Simulation summary

Formula; Symmetry; System; Theory; Remark; Result; measured
GaAs; P63/mmc; -; r2SCAN; -; compression modulus 80 GPa; GaAs (phase not stated): bulk modulus = 76.9 GPa (77 K)
monoclinic Ca3Al2As4; C2/c; biaxial ε_∥ = -2.4%, (010) plane; PET-MAD-S 1.6 (machine-learned potential); -; cell volume per atom 23.3 Å^3/atom; -
MgB2C2; Pnnm; +5.4% shear strain between [010] and [001]; LDA; -; "strain energy per atom 5.520 meV per atom; τ_shear 3.672 GPa"; -
rhombohedral Cd3Zn4Se7; R3m; biaxial ε_∥ = -1%, (0001) plane; MACE-MPA-0+D3(BJ) (machine-learned potential); without LO-TO splitting; highest optical phonon frequency at Γ 233 cm^-1; -